c-BAs, copper incorporated on the boron sublattice, overall spin moment 2 μB when the defect charge is 0, 1 μB when it is -1 by r2SCAN (remark: the spin is unsure; such energies were too low in their lab check) => vertical PL energy, conduction band electron captured by the defect at q = 0 0.99 eV, vertical photoionization energy for electron emission from charge state -1 1.10 eV, classical (Franck-Condon) emission energy for radiative hole capture at charge -1 0.28 eV, vertical optical ionization energy, hole to the valence band, initial charge state 0 0.39 eV
wurtzite AlN, Se_{N} defect, charge 0, spin 1/2, about Cs symmetry, nucleus: Al with 4 N at 1.90 to 1.92 Å and 1 Al at 2.64 Å, 2.64 Å from the atom with the most spin, mean of 2 alike by r2SCAN on HSE06 geometries (remark: the isotropic part lacks core polarization) => ²⁷Al Fermi contact coupling A_iso 11.0 MHz, ²⁷Al anisotropic hyperfine constant b (A∥ = a + 2b) 8.94 MHz
gaseous Mo(CO)(PMe3), name: carbonyl(trimethylphosphine)molybdenum by binary-encounter-Bethe (BEB) theory on G0W0 levels//ωB97X-D3(BJ) (remark: not checked against measurements) => maximum total EI cross section 26.5 Å², electron ionization (EI) cross-section peak energy 66 eV
amorphous In-Zn mixed oxide with a molar In-to-Zn ratio of 1:3, O atom (bonded to 1 In and 3 Zn at 1.94 to 2.11 Å), defect-free, melt-quenched sample 6 by HSE06 on r2SCAN geometries (remark: such values missed their lab check; a learned potential made the glass) => ¹⁷O quadrupole coupling C_Q (eQV_zz/h) 2.12 MHz
amorphous In-Ga mixed oxide with a molar In-to-Ga ratio of 1:5, In atom (neighbours O at 2.08, 2.10, 2.18 and 2.20 Å; H at 1.76 Å; nearest metal Ga at 2.98 Å; 1.76 Å from the defect) at interstitial H (charge -1; as H on metal; nearest metals In at 1.8 Å, Ga at 2.5 Å, Ga at 2.7 Å, Ga at 2.9 Å and Ga at 3.0 Å) by r2SCAN ΔSCF (remark: not checked against measurements; a learned potential made the glass; usually not the lowest form at this charge; without the cell's charged background, about 0.2 eV higher per unit of positive charge) => ΔBE(In 3d) relative to the In mean in the defect-free film -0.60 eV
luzonite Ga0.75Al0.25As, Ar_{i} defect, ordered alloy by r2SCAN => QTAIM charge of the Ar atom with the defect in the 0 charge state -0.19 e
amorphous 2:3:1 indium-gallium-zinc oxide, O atom (neighbours Ga at 1.84 Å (which has 4 O), Ga at 1.86 Å (4 O), Zn at 2.01 Å (5 O)), no defects, quench #3, broadening = 1 eV, energy calibrated to expt. ZnO peak by r2SCAN with a full core hole (remark: not checked against measurements; a learned potential made the glass) => oxygen K-edge photoabsorption cross section at peak 1 of 3 0.83 Mb, O K-edge absorption cross section at the 2nd of 3 peaks 1.24 Mb, O K-edge XAS peak height (absolute cross section, 3rd of 3 peaks) 0.39 Mb
wurtzite GaN [P63mc], Rh on Ga's site, charge 0, spin 1, about C3v symmetry, nucleus: N with 4 Ga at 1.94 to 1.95 Å, 4.93 Å from the atom with the most spin, mean of 6 alike by r2SCAN on HSE06 geometries (remark: in a test radical the isotropic part was over 25% off the all-electron value) => ¹⁴N isotropic hyperfine coupling constant 2.36 MHz, nitrogen-14 anisotropic hyperfine parameter (A∥ − a)/2 0.36 MHz
bond-breaking step CH3OH* → CH3* + OH* on Mo(321) with a pre-adsorbed PhEt layer of 1.2 nm⁻², 1.67 nm² cell, PhEt: ethylbenzene by optB88-vdW//rev-vdW-DF2 (remark: the same calculation in rev-vdW-DF2 missed its lab check on clean surfaces' barriers; the clean surface's cell may differ in width) => E_TS(covered) − E_TS(clean), both relative to the gas phase 0.14 eV
clean GaAs(001)-c(4×4)β, strained by +3.0% in its plane, neutral C atom on As's site, cell cross-section 1.35 nm² parallel to the surface by HSE06-D3(BJ)//r2SCAN+rVV10 (remark: r2SCAN+rVV10 missed its lab check; its electronic state is in doubt; may include the trapping of the dopant's carrier) => 8th-to-4th-layer segregation energy (negative if favourable) -0.55 eV
a-SiO2 (4.1 OH/nm²), band of the antisymmetric deformation of CH3 bonded to C (mixed with the scissor of CH2 bonded to C and N; 3 modes per cell) at the reacting site after the step (O)2Hf(NEtMe)2* + H2O → (O)2Hf(NEtMe)(OH)* + HNEtMe (earlier: Hf(NEtMe)4 binds at O-H and loses NEtMe as HNEtMe, then the grafted group loses NEtMe as HNEtMe to another O-H), cell covering 1.5 square nanometres by r2SCAN+rVV10 (remark: such values missed their lab check in r2SCAN+rVV10; one small patch, and a learned potential made the glass; the product may have lower forms) => ω_harm (intensity-weighted mean) 1483 cm-1, harmonic vibrational frequency upon H-to-D isotopic substitution 1066 cm-1
SiCl3I(ads) → SiCl3(ads) + I(ads) on C54-TiSi2(131) (Si/Ti termination, a < b < c) by harmonic transition-state theory on r2SCAN+rVV10//rev-vdW-DF2 (remark: the same calculation in rev-vdW-DF2 missed its lab check on barriers; it probably has a faster way to split) => log10 of the reverse reaction rate per site in s⁻¹ at unit coverages and 300 °C -0.3, log10 of the reaction probability per gas-surface collision at 300 °C 0.0